Simulation summary

crystal  symmetry  case  functional  result
Al4P2AsSb  No. 156  (11-20) facet, 6.0-Å-thick slab  DFT (PBEsol)  electron affinity 4.57 eV
SnPb2CdTe4  No. 10  -  DFT (PBEsol)  shear modulus (Hill average) 21.96 GPa; Young's modulus (Hill average) 57.15 GPa; energy of mixing from Pb3CdTe4 and Sn3CdTe4 in the Cmmm structure -2.233 meV/atom; Poisson's ratio (Hill average) 0.301; longitudinal speed of sound in a polycrystal 3.155 km/s; transverse speed of sound in a polycrystal 1.682 km/s